crystal, system, method, remark, enthalpy of reaction at 298 K [eV]
balanced reaction PtF6(g) + 3 SiH(CH3)3(g) ⟶ Pt(s) + 3 HF(g) + 3 SiF(CH3)3(g), -, ωB97M-V with measured sublimation enthalpies, this method missed its lab check, -15.66
reaction 7/2 [Al(N(CH3)2)3]2(g) + [NiCl2]2(g) → Ni2Al3(s) + 4 Al(N(CH3)2)2Cl(g) + 13 CH3NCH2(g) + 13/2 H2(g), -, ωB97M-V with measured sublimation enthalpies and rev-vdW-DF2's formation energy of the solid, this method missed its lab check, 16.90
reaction Cu(hfac)(vtms)(g) + 3/2 [AlI3]2(g) + 7/2 H2(g) → CuAl2(s) + Al(hfac)I2(g) + vtms(g) + 7 HI(g), "hfac: hexafluoroacetylacetonate, vtms: vinyltrimethylsilane, SiC5H12", CCSD(T) with measured sublimation enthalpies and rev-vdW-DF2's formation energy of the solid, -, 6.09
reaction Ru(C6H6)(chd)(g) + Al(C2H5)3(g) → RuAl(s) + 2 C6H6(g) + 3 C2H4(g) + 5/2 H2(g), "chd: 1,3-cyclohexadiene", ωB97M(2) with measured sublimation enthalpies and rev-vdW-DF2's formation energy of the solid, the same calculation in ωB97M-V missed its lab check, 0.78